Calculated properties

elementary step PtF6* + Si* → PtF5* + SiF* on Pt(111) by harmonic transition-state theory on r²SCAN+rVV10//rev-vdW-DF2 (remark: the same calculation in rev-vdW-DF2 missed its lab check on barriers; the saddle is only one stage's, and another may be higher; a lower minimum lies just before the saddle; DFT didn't follow the whole path) → log10 of the forward rate coefficient in s⁻¹ per surface site at 200 °C, for unit coverages of the reactants 12.4, log10 of the forward rate coefficient in s⁻¹ per surface site at 300 °C, for unit coverages of the reactants 12.4, log10 of the forward rate coefficient in s⁻¹ per surface site at 400 °C, for unit coverages of the reactants 12.4
elementary step Zr(CH3)F3* → ZrF3* + CH3* on the Al-terminated D0₂₃-ZrAl3(110) slab by harmonic transition-state theory on optB88-vdW//rev-vdW-DF2 (remark: the same calculation in rev-vdW-DF2 missed its lab check on barriers) → decadic logarithm of the forward rate coefficient in s⁻¹ at 200 °C 3.1, decadic logarithm of the forward rate coefficient in s⁻¹ at 300 °C 5.0, decadic logarithm of the forward rate coefficient in s⁻¹ at 400 °C 6.3, log10 k_b (s⁻¹ per site, unit coverages) at 300 °C 8.5
elementary step Al(CH3)2Cl* → Al(CH3)Cl* + CH3* over the Al termination of RuAl(100) in the presence of preadsorbed fluorine (13.0 atoms/nm²), in-plane cell area 1.07 nm² by harmonic transition-state theory on r²SCAN+rVV10//rev-vdW-DF2 (remark: the same calculation in rev-vdW-DF2 missed its lab check on clean surfaces' barriers; the surface itself rearranges; the layer rearranges into a higher form than its reference, and a lower one may exist; an adsorbed state may be short-lived; the barrier may be too high, as the path starts above the reactants' lowest state; may be too fast, as any rise to the separated fragments isn't counted) → decadic logarithm of the forward rate coefficient in s⁻¹ at 200 °C 2.1, decadic logarithm of the forward rate coefficient in s⁻¹ at 300 °C 3.8, decadic logarithm of the forward rate coefficient in s⁻¹ at 400 °C 5.0
reaction Ni(Me-amd)2* + H* → Ni(Me-amd)* + HMe-amd* on Al-terminated Ni2Al3(10-11), HMe-amd: N,N'-dimethylacetamidine, Me-amd: N,N'-dimethylacetamidinate by harmonic transition-state theory on RPBE//rev-vdW-DF2 (remark: the saddle is only one stage's, and another may be higher; a lower path, on which other bonds change too, may exist; the barrier may be far too high, as the path may not begin at the reactant's lowest pose; DFT didn't follow the whole path) → log10 of the forward rate coefficient in s⁻¹ per surface site at 200 °C, for unit coverages of the reactants -5.9, log10 of the forward rate coefficient in s⁻¹ per surface site at 300 °C, for unit coverages of the reactants -2.7, log10 of the forward rate coefficient in s⁻¹ per surface site at 400 °C, for unit coverages of the reactants -0.5, log10 k_b (s⁻¹ per site, unit coverages) at 300 °C -6.2